Within r2SCAN meta-GGA, orthorhombic Ca2NiPdSn4 in Amm2 is found to have a bulk modulus B of 65 GPa. hexagonal AgAuIn2O4 in P-6m2 was studied in r2SCAN meta-GGA, where its Drude plasma frequency equals 0.33 eV, its v_F,rms equals 1.92 ×10⁵ m/s, its min. plasma freq. equals 0.30 eV, its largest intraband plasma frequency equals 0.35 eV and its best-axis ρλ equals 858 ×10⁻¹⁶ Ω m².